First-principles data

cubic ZnCd3Te4 (P-43m) was studied in LDA, where its mean atomic volume equals 31.9 Å³/atom.

Within r2SCAN, anti-ThCr2Si2-type Er2BiO2 is found to have a mean atomic volume of 20.4 Å³/atom.